Crystal & Symmetry & System & Theory & Remark & Result & experiment \\
\hline
CdMgF4 & Cmmm & - & DFT (PBEsol) & - & volume per atom 13.1 Å³/atom & - \\
ReO3-type WO$_{3}$ & - & -1% biaxial strain in the (001) plane & rSCAN & - & computed smallest valence-to-conduction band gap at the same k-point 2.055 eV & unstrained WO3 (P21/c): smallest direct gap 3.5 eV (direct optical gap, photoelectrochemical) \\
TiNbAl$_{6}$ & C2/m, #12 & - & DFT (PBEsol) & - & enthalpy of formation -0.42 eV/atom & - \\
InB$_{5}$N$_{6}$ & Amm2, #38 & - & GFN1-xTB (tight binding) & doubtful: it relaxed to a cell whose proportions differ from the given one's by over 8% & directionally averaged hole effective mass (harmonic mean) 1.756 mₑ & - \\
TiCo$_{2}$Al$_{2}$ & I4mm, #107 & +2% uniaxial strain along [100], other dimensions held & DFT (PBE) & - & density of states within about 0.2 eV of the Fermi energy 0.757 states/eV per atom & - \\
PbZrO2Se & P4mm & +2% biaxial strain in the (100) plane & DFT-LDA & - & directionally averaged hole effective mass (harmonic mean) 0.540 mₑ; energy difference ΔE with respect to the unstrained lattice 6.904 meV/atom; average in-plane normal stress (+ tensile, − compressive) 3.002 GPa & - \\
MgBr$_{2}$ & - & 2D sheet & TPSS & - & electron effective mass m* 0.42 mₑ & - \\
FePdNiPt & P4/mmm, #123 & - & DFT (PBEsol) & - & density of states within about 0.2 eV of the Fermi energy 0.942 states/eV per atom; spin polarisation in the vicinity of the Fermi level -58.94 %; largest local magnetic moment (spin contribution) 3.087 μ_B & - \\
PdHgP4 & Pc & - & PET-MAD-S 1.6 (machine-learned potential) & - & volume per atom 18.5 Å³/atom & - \\
YSc$_{2}$InN$_{4}$ & I-4m2, #119 & - & PET-OMat-S (machine-learned potential) & without LO-TO splitting & highest Γ-point phonon frequency 495 cm^-1 & - \\
Sr$_{2}$AlTaO$_{6}$ & P4/mmm, #123 & - & DFT (PBEsol) & - & a-axis lattice constant 3.924 angstrom; cell length c 7.797 angstrom; mass per unit volume 6.627 g cm⁻³; average distance from each atom to its closest neighbor 2.080 angstrom; min. Ta–1NN distance 1.960 angstrom; first-shell Ta bond distance (max.) 1.962 angstrom & - \\
Pb$_{2}$GeSi & C2/m, #12 & - & DFT (PBE) & - & enthalpy of formation 0.26 eV/atom & - \\